Computed values

r2SCAN meta-GGA gives copper indium telluride (Pmn21) (+3% biaxial strain in the (001) plane) a longest Cu–X distance (X = first-shell neighbor) of 2.680 angstrom and a strain perpendicular to the (001) plane of -3.731 %. r2SCAN meta-GGA predicts that CrIr2 (Cm) has a volume per atom of 13.3 Å³/atom. r2SCAN meta-GGA predicts that Ba4CuPdSi6 (Fmm2) has a compression modulus of 60 GPa. HSE06 hybrid DFT gives Ag2CdGeSSe3 (P1) a calculated band gap E_g of 1.04 eV.